compound & symmetry & functional & remark & formation energy [eV/atom] \\
\hline
Rb$_{5}$H$_{3}$Cl$_{2}$ & C2/m & vdW-DF-cx & doubtful: it includes the strain energy of another functional's geometry & -1.13 \\
Mo$_{5}$Al & C2/m & HSE & - & -0.08 \\